Simulation summary

Formula, Space group, Functional, V/N [Å³ per atom]
ScZr4Mg, Cmmm, DFT (PBEsol), 22
Sr₄Ir₄AlSnSi₂, I4mm, MACE-MPA-0 (machine-learned potential), 25